{"formula": "CaSnBi2", "sg": "No. 122", "case": "temperature: 300, bands: hse06, doping: 20", "xc": "Boltzmann transport in two models of scattering (r²SCAN's bands fitted to HSE06's, with spin-orbit coupling)", "two-signed Seebeck coefficient at room temperature [μV K⁻¹]": -28}
{"formula": "Sn3Ge", "sg": "No. 31", "case": "temperature: 300, bands: hse06, doping: 18", "xc": "Boltzmann transport in two models of scattering (r²SCAN's bands fitted to HSE06's, with spin-orbit coupling)", "two-signed Seebeck coefficient at room temperature [μV K⁻¹]": 0.0}